Cd5S2Se3 in C2
functional: r2SCAN+rVV10
energy of formation: -0.77 eV/atom

monoclinic TaMoS₄ in Pc, sheet, 2-layer-thick film
functional: r2SCAN+D3(BJ)
cleavage energy: 0.50 J/m2

trigonal potassium bismuth sulfide (KBiS₂) in P3̄m1, neutral Bi_S defect, 36 atoms per supercell
functional: WC
remark: doubtful
net spin moment of the cell: 1 μB

BaV2O6 in P21/c, (010) surface, 5.3 Å film
functional: LDA+U
remark: doubtful: it includes the strain energy of another functional's geometry
surface energy: 0.95 J/m2

trigonal ordered Mg₀.₁₂₅Zn₀.₈₇₅S₀.₆₂₅Se₀.₃₇₅ in P3m1, neutral S_Se defect (site 3 of 3), 48-atom supercell, referenced to the pure elements
functional: PET-OMAD-S (machine-learned potential)
defect formation energy: -0.34 eV

CaMg2Cu2 in I4/mmm, Co substituting for Cu, 1 in 10
functional: DFT-PBEsol
density of states within about 0.4 eV of the Fermi level: 0.510 states/eV per atom

hexagonal UHg₂ (101̄0) in P6/mmm, 17.6 Å thick film
functional: DFT-r2SCAN
work function: 4.35 eV

cubic molybdenum (Mo) in Im3̄m, Ti_Mo defect, 1/32 substitution
functional: DFT-PBEsol
remark: doubtful
substitution energy: -0.96 eV